First-principles data

polar o-phase (Pca21) Hf$_{0.5}$Zr$_{0.5}$O$_2$ (001) film with 4 layers of metal ions and vacuum on both sides, polarization along c, alternating Hf and Zr planes, 1×2 supercell, 1 O²⁻ moved from the negative to the positive surface per 53 Å² cell
functional: r²SCAN+rVV10
remark: not checked against measurements; it may have no barrier to the lower form; only metastable
expansion (+) or contraction (−) of the 1–2 cation layer spacing relative to bulk (numbering starts at the face the polarization points toward): -1.7 %
expansion (+) or contraction (−) of the 2–3 cation layer spacing relative to bulk (numbering starts at the face the polarization points toward): 1.7 %
expansion (+) or contraction (−) of the 3–4 cation layer spacing relative to bulk (numbering starts at the face the polarization points toward): -2.7 %